Simulation summary

N12-SX gives chlorine incorporated on the oxygen sublattice (Cl_O) in SrLa2RuO6 [R-3] (1 in 24) (remark: doubtful) a calculated widest gap in the density of states around EF of 1.607 eV and a calculated HOMO-LUMO energy gap ΔEHL of 1.607 eV.